crystal, symmetry, functional, calculated band-gap energy [eV]
triclinic calcium pyroarsenate (Ca₂As₂O₇), No. 2, r2SCAN, 4.31